## Ta2CrCu in P4/mmm
HISS results
minimum optical phonon frequency ω_min at the Γ point (imaginary modes negative): 97.29 1/cm

## Ag2HgSnS2Se2 in Cm
GGA-PBEsol results
reflectance at 589 nm: 27.28 %
index of refraction at 589 nm: 2.764
index of refraction at 193 nm: 1.981
absorption index k at 193 nm: 1.812

## skippenite (Bi2Se2Te) in R-3m, +3% biaxial strain in the (11-20) plane
rev-vdW-DF2 results
strain energy per atom: 10.06 meV/atom
average in-plane normal stress (+ tensile, − compressive): 1.606 GPa

## CrTa2NbN4 in R3m
MACE-MPA-0 (machine-learned potential) results
volume per atom: 10.3 Å3/atom